First-principles data

NbPCl [P-6m2] by LDA → average DOS within approximately ±0.2 eV of the Fermi level 0.478 states/eV per atom
gallium monoarsenide [R-3m] by HSE06 (remark: doubtful: the step to a band edge, which was taken from another method's bands, may not hold here) → calculated direct band gap 0.902 eV; vs measured: GaAs (cubic, F-43m): band gap = 1.42 eV (direct)